crystal, space group, system, theory, electron mobility at 900 K (AMSET) [cm²/(V s)], "μ_e (AMSET, 900 K, second-best axis) [cm²/(V s)]", relative contribution of polar optical phonons to electron scattering in the pure crystal at 900 K [%], inverse electron lifetime due to polar phonons in the impurity-free crystal at 900 K [per ps], electron mobility at n = 10¹⁹ cm⁻³ and 900 K (AMSET) [cm²/(V s)], electrical conductivity σ calculated with AMSET for 10¹⁹ cm⁻³ electron doping at 900 K [S/cm]
MgHg2Se3, Imm2, "temperature: 900, bands: hse06, carriers: electrons, doping: 19", "AMSET without the carriers' screening of phonons (r2SCAN's bands fitted to HSE06's, with spin-orbit coupling)", 90, 85, 97, 156.7, 77, 123